Simulation summary

When Y4SiSbSe2 (P2/m, #10) is calculated with r2SCAN+rVV10, the Y 4d partial density of states at the Fermi level per eV per Y atom is 0.37, the Si 3p partial density of states at the Fermi level per eV per Si atom is 0.094, the Sb 5s partial density of states at the Fermi level per eV per Sb atom is 0.002, the Sb 5p partial density of states at the Fermi level per eV per Sb atom is 0.078 and the Se 4p partial density of states at the Fermi level per eV per Se atom is 0.050.